DFT (LDA) run on monoclinic CaAs2 (C2/m) (remark: doubtful: it includes the strain energy of another functional's geometry) finished: energy per atom referenced to the P21/m structure = 105.4 meV atom⁻¹
DFT (LDA) run on CaNiCu4 (P-6m2) (remark: doubtful: it includes the strain energy of another functional's geometry) finished: formation enthalpy = -0.10 eV per atom